| Formula | Space group | Case | Theory | Remark | Result |
|---|---|---|---|---|---|
| elemental ruthenium (Ru) | P6_3/mmc | C-H interstitial pair, 96-site supercell, C–H distance 5.16 Å, no shared host neighbors, C coordinated by 6 Ru and H by 6 Ru | PBEsol on rescaled r2SCAN geometries | not checked against measurements | binding energy Eb (positive values indicate an attractive interaction) -0.007 eV |
| amorphous In-Zn oxide (In:Zn = 5:1) | - | O atom (bonded to 3 In; 2.39 Å from the defect) at interstitial H (charge -1; as H on metal; nearest metals Zn at 1.7 Å, In at 1.9 Å, In at 2.3 Å, In at 3.1 Å and In at 3.4 Å) | LAK on r2SCAN geometries | such values missed their lab check; a learned potential made the glass; usually not the lowest form at this charge | NQCC C_Q for ¹⁷O 3.62 MHz |
| SiH3N(CH3)2 adsorbed on Ni/Si-terminated NiSi(111) precovered with 8.6 CO per nm² | - | 1.16 nm² cell | rev-vdW-DF2 | the surface itself rearranges | longest intra-adsorbate C-N bond length 1.46 angstrom; d(N–Si) in the adsorbate 1.71 angstrom; longest intra-adsorbate Si-H bond length 1.52 angstrom |
| ZnO(0001) (wurtzite, hydroxylated, 5.6 bridging OH/nm²) | - | surface Zn atom (bonded to 3 O, and to F of the adsorbate; 1.4 Å below the adsorbate-free surface's top heavy atom) beside intact adsorbed MoF6, adsorbed at an areal density of 0.92/nm² | r2SCAN on r2SCAN+rVV10 geometries | the slab has an unscreened polarization field; partly dissociated, with a bond stretched by over 18%; a bond of the surface opens | Bader atomic charge q(Zn) in the electronic ground state 1.35 e; net Bader charge of the core-ionized zinc atom, core-hole charge included 1.97 e |
| splitting of chemisorbed CH3NHCH2CH2N(CH3)CH3 into adsorbed CH3N(CH3)CH2CH2NCH3 and a hydrogen adatom on Al-terminated Ni2Al3(10-11) | - | - | r2SCAN+rVV10//rev-vdW-DF2 | the same calculation in rev-vdW-DF2 missed its lab check | reaction barrier measured from the adsorbed reactant 0.78 eV; ETS relative to the gas-phase reactant -1.22 eV |
| TaAl3 | I4/mmm | D022 structure, in shear on (110) along [1-11], other stresses relaxed | r2SCAN | not checked against measurements; in r2SCAN an instability sets in before the peak | γ_eng at τ_peak 21 % |
| the aqueous equilibrium [La(C3H3O4)(H2O)8]²⁺ ⇌ [La(C3H2O4)(H2O)8]⁺ + H⁺ | - | ligand, in any protonation state: malonate | ωB97M-V/SMD//B3LYP-D4 with no outer waters and a literature proton hydration energy | this method missed its lab check; the method's mean absolute error on like measurements is 4.1 log units | acid ionization constant (pK_a) at 25 °C 2.3; standard Gibbs free energy of reaction at 25 °C 13.0 kJ mol⁻¹ |
| gaseous Co(CH3CH(CH3)O)Cl | - | - | ωB97M-V//ωB97X-D3(BJ) | - | multiplicity of the most stable spin state 4 |
| reaction Rh(CH2CHCH2)(CO)2* → Rh(CO)2* + CH2CHCH2* on Si-terminated MnP-type RhSi(011) (axes b < a < c) precovered with 3.8 CH2CHCH2 per nm² | - | surface cell area 1.58 nm² | optB88-vdW//rev-vdW-DF2 | the same calculation in rev-vdW-DF2 missed its lab check on clean surfaces' barriers; the layer has a lower arrangement that the search missed; the saddle has no imaginary mode on a rigid slab; the surface itself rearranges | reaction barrier measured from the adsorbed reactant 0.31 eV; difference in gas-referenced transition-state energy between the covered and clean surfaces (covered − clean) 1.36 eV |
| grain-boundary diffusion of S in the fcc Ir Σ5 (001) twist boundary | - | - | RPBE | the same calculation in r2SCAN missed its lab check; may depend on the cell's width | activation energy in the easiest direction minus the bulk value -0.58 eV; activation energy in the easiest direction minus the bulk value, plus the segregation energy -2.12 eV |
| Si3H8* → SiH3SiH2SiH2* + H* on Si-terminated C54-TiSi2(111) with preadsorbed N(CH3)2 at 3.7 nm⁻² | - | surface cell area 1.36 nm² | rev-vdW-DF2 | not checked against measurements; an adsorbed state may be short-lived; it may split as it lands; the layer rearranges into a higher form than its reference, and a lower one may exist | energy of reaction with all species adsorbed separately -0.12 eV |
| ZrN(100), bare before modification, with each of 4.8 N per nm² replaced by 3 Cl | - | removal of one surface atom as ZrCl4(g), 0.84 nm² surface cell | RPBE//r2SCAN+rVV10 | not checked against measurements; a rebuilt layer, which a real surface needn't reach; an upper bound | lowest-energy removal cost among the sites examined, any ligands taken off the surface -0.55 eV |
| corundum (aluminum(III) oxide) | - | C–Ca complex (C_Al–Ca_Al), charge -3, spin 1/2, about C1 symmetry, nucleus: Ca with 6 O at 2.06 to 2.40 Å and 1 C at 2.75 Å, part of the defect, 2.75 Å from the atom with the most spin | r2SCAN on HSE06 geometries | the isotropic part lacks core polarization | ⁴³Ca Fermi contact coupling 0.63 MHz; anisotropic ⁴³Ca hyperfine constant b (A∥ = a + 2b) -0.12 MHz |
| hydroxylated α-cristobalite SiO2(101) (single silanols, 4.9 OH/nm²) | - | band of the rock of CH3 bonded to O (6 modes per cell) at the reacting site before the step O-Hf(OMe)3* → O-HfH(OMe)2* + H2C=O (earlier: Hf(OMe)4 monomer binds at O-H and loses OMe as MeOH), cell area 1.6 nm² | PBEsol | not checked against measurements | integrated IR absorption intensity per cell, polarised along the surface normal 3.8 km/mol |
| zinc-blende InAs | F-43m | Mn on In's site, charge -1, 5 unpaired electrons, no free-carrier scattering, 1e20 defects/cm³ | r2SCAN + T-matrix and Boltzmann transport | this method missed its lab check on dopants that give free carriers; the defect's scattering is probably a little low; leaves out scattering by the defect's spin or reorientation; the change in the bonds probably reaches beyond the atoms calculated; the host's gap nearly or wholly closes in this functional | phonon thermal conductivity at 300 K with defect-induced force-constant changes but no mass difference 19.6 W/(m K) |
| N2O adsorbed on Mo(110) precovered with 1.7 PhEt per nm² | - | 1.75 nm² cell, PhEt: ethylbenzene | rev-vdW-DF2 | it may split as it lands; the search may have missed a lower arrangement of the layer | d_min(N–Mo), adsorbate N to surface Mo 2.02 angstrom; d_min(O–Mo), adsorbate O to surface Mo 2.03 angstrom; d(N–N) in the adsorbate 1.32 angstrom; d(N–O) in the adsorbate 1.53 angstrom |
| β-gallium sesquioxide | - | Be–Fe complex (Be_Ga–Fe_Ga), charge-state-specific ground-state geometry | r2SCAN | not checked against measurements | ε(0/1-) − Ev 1.07 eV; pressure coefficient of the energy separation from the VBM up to the (0/-1) level 7 meV/GPa; pressure coefficient of the depth of the (0/-1) charge transition level below the conduction band edge 38 meV/GPa |
| gas-phase formation of MoH2Cl3 and HCl from MoHCl4 and H2 by protonolysis | - | - | ωB97X-D3(BJ) | - | interatomic distance R(Mo-H) of the newly created bond in the first product 1.64 angstrom; Mayer bond order of the first product's new molybdenum–hydrogen bond 0.83; q_Mo (Hirshfeld, product 1) 0.56 e; d(H–Cl) of the new bond in the second product 1.28 angstrom; Mayer bond order of the new H-Cl bond in the second product 0.99 |
| gaseous SnI | - | name: tin monoiodide | binary-encounter-Bethe (BEB) theory on G0W0 levels//ωB97X-D3(BJ) | not checked against measurements | electron-impact total ionization cross section (TICS) at 8 eV 0.303 Å²; electron-impact total ionization cross section (TICS) at 10 eV 0.927 Å²; electron-impact total ionization cross section (TICS) at 12 eV 2.65 Å²; electron-impact total ionization cross section (TICS) at 15 eV 4.88 Å²; electron-impact total ionization cross section (TICS) at 20 eV 7.62 Å²; electron-impact total ionization cross section (TICS) at 30 eV 10.3 Å² |
| amorphous indium-zinc oxide (1:3 In:Zn) | - | In atom (with a share of the trapped electrons; neighbours O at 2.10, 2.13, 2.26, 2.36 and 2.36 Å; nearest metal Zn at 3.00 Å; 2.18 Å from the defect) at an O vacancy (charge 0; the missing O was bonded to 2 In and 2 Zn; nearest metals Zn at 1.8 Å, In at 2.2 Å, In at 2.2 Å, Zn at 2.4 Å and Zn at 3.1 Å) | r2SCAN ΔSCF | not checked against measurements; a learned potential made the glass; it may ionize in a larger cell | In 3d BE shift vs. mean In BE of the defect-free film 0.08 eV |
| GaN(10-10) with all outermost Ga and N atoms singly capped by F and H respectively | - | etch step *GaF + HF(g) → *GaF-F + H (on 1 N) (HF splitting its H-F bond), 0.99 nm² surface cell | r2SCAN+rVV10 | - | new Ga-F bond length in the product 1.78 angstrom |
| clean CaO(100) | - | reaction Ca* + 2 HCl(g) + pyridine(g) → Ca vacancy holding 2 H + CaCl2(py)(g) (py = pyridine) at a top Ca atom (originally bonded to 5 O), 1.37 nm² surface cell | r2SCAN+rVV10 | not checked against measurements | overall reaction energy, normalized per atom removed -1.13 eV |
| elemental silicon-I | - | Ga–Sn complex (Ga_Si–Sn_Si), charge-state-specific ground-state geometry | HSE06 | - | lowest diagonal component of the elastic dipole tensor in its principal axes, for charge state +1 and a Fermi level at the valence band edge (positive if it swells the crystal) -0.4 eV; intermediate principal value of the force dipole tensor (elastic dipole, positive for dilation of the crystal) in the +1 charge state, EF at the valence band top 14.3 eV; maximum principal elastic dipole, charge +1, EF − E_VBM = 0 (positive for expansion) 14.3 eV |
| a Ga vacancy near the interface of pseudomorphic In0.5Ga0.5As on InP(001) | - | 8.1 Å into the In0.5Ga0.5As from interface 1, at a site bonded to 4 As | HSE06 | one site in one model; the defect moves or rebonds away from this site; a broken-symmetry spin state; this method missed its lab check | defect effective U parameter centered on charge state -1 -0.37 eV |